compound  symmetry  system  theory  remark  result
Zr2Zn3Ga  Pmm2, #25  -  r²SCAN+SOC  -  calculated VBM–CBM gap 0.0 eV
RbLi2P  R-3m  -  PET-MAD-S 1.6 (machine-learned potential)  -  elastic stiffness coefficient c44 5.68 GPa; ν (Hill average) 0.224
InGaO3 II  -  -  r²SCAN  -  enthalpy of formation -2.0 eV atom⁻¹
GaAlS3  R3c  -  MS-PBEl  -  electron effective mass m* 0.22 mₑ
Rh2Cu3  I4/mmm, #139  8 GPa  r²SCAN+D3(BJ)-ATM  -  density of states within about 0.2 eV of the Fermi energy 0.849 states/eV per atom; electron spin polarization in an energy window around EF -42.07 %; largest atomic spin magnetic moment 0.711 μ_B
Mg4Zn4S5Se3  P3m1, #156  -  PBEsol  -  bulk elastic modulus 61 GPa
Zn3SeTe2  Imm2  -  WC  -  electron effective mass m* 0.08 mₑ
ordered Si0.5Ge0.5Cl2  Pmn21, #31  +2% (100) biaxial strain  rVV10  -  calculated direct band gap 1.840 eV
AuCoP  P4/nmm  -  LDA  -  density of states within about 0.2 eV of the Fermi energy 0.967 states/eV per atom
Pd3In  Pm-3m, #221  -1.5% (111) biaxial strain  HSE06  doubtful: the k-mesh, or the interpolation on it, may be too coarse  density of states within about 0.2 eV of the Fermi energy 0.494 states/eV per atom
CaRhSi3  I4mm, #107  -  PBEsol  -  enthalpy of formation -0.7 eV atom⁻¹
ZrGeO4  I41/amd, #141  +1% (001) biaxial strain  PBEsol  -  strain energy per atom 2.423 meV/atom; mean in-plane normal stress in the tension-positive convention 3.242 GPa